Calculated properties

YPd2Al (P63/mmc) by r²SCAN => formation energy from the elements -1.0 eV atom⁻¹
scheelite-type DyNbO4 by HSE06 => formation energy from the elements -3.3 eV atom⁻¹
Cu6TaNbTe8 (P-4m2) by r²SCAN => formation energy from the elements -0.3 eV atom⁻¹
Mg2Cu3Zn (R-3m) by r2SCAN+rVV10 => formation energy from the elements -0.2 eV atom⁻¹
kesterite-type Ag2ZnGeS4 by HSE06 => formation energy from the elements -0.5 eV atom⁻¹ [experiment: Ag2ZnGeS4 (phase not stated): formation enthalpy = -449.2 kJ/mol (298 K)]
Zn2SeS (P-4m2) by HSE06+D3 => formation energy from the elements -0.9 eV atom⁻¹
Pb7Sn24BTe32 (R3m) by HSEsol => formation energy from the elements -0.3 eV atom⁻¹
Ti2TcOs (Fm-3m) by r²SCAN => formation energy from the elements -0.7 eV atom⁻¹